Formula, Space group, System, Theory, Remark, ²⁹Si isotropic hyperfine coupling constant [MHz], Anisotropic ²⁹Si hyperfine constant b (A∥ = a + 2b) [MHz]
diamond cubic Si, No. 227, "Al–Cr complex (Al_Si–Cr_i), charge +1, spin 2, about Cs symmetry, nucleus: Si with 3 Si at 2.34 to 2.39 Å, 1 Al at 2.47 Å and 1 Cr at 2.75 Å, 2.75 Å from the atom with the most spin", HSE06 hybrid DFT, the isotropic part lacks core polarization, -3.71, -2.07